MgO (Fm-3m), N on O's site next to Ti on Mg's site, charge +2, spin 1/2, about C2v symmetry, nucleus: Mg with 5 O at 2.03 to 2.17 Å and 1 N at 2.18 Å, 2.18 Å from the atom with the most spin, mean of 4 alike by HSE06 hybrid DFT (remark: the isotropic part lacks core polarization) => principal ²⁵Mg hyperfine value (smallest in size) -1.03 MHz, principal ²⁵Mg hyperfine value (middle in size) 1.58 MHz, principal ²⁵Mg hyperfine value (largest in size) 1.59 MHz